Calculated properties

Q: What does GGA-PBEsol give for the AlW(100) surface [#129] (13.0 Å thick)?
A: The WF is 4.28 eV.

Q: What does r2SCAN+rVV10 give for rhodium replacing selenium in beta-InSe (1/16 substitution) (remark: doubtful: the moment doesn't fit the electron count, so bands are partly filled on this k-mesh)?
A: The total magnetic moment per cell is 0.556 Bohr magnetons and the largest single-site spin moment (m_max) is 0.071 Bohr magnetons.